Calculated properties

formula; system; functional; unit-cell parameter a [Å]; lattice constant b [Å]; c [Å]; ⟨dNN⟩ (dopant site, 6-fold coordination) [Å]; volume change per atom [%]
β-magnesium molybdate; substitutional Ru impurity at the Mg site (Ru_{Mg}) (site 1 of 2), 1-in-4 replacement; DFT-r2SCAN; 10.21; 9.230; 7.082; 2.069; -0.833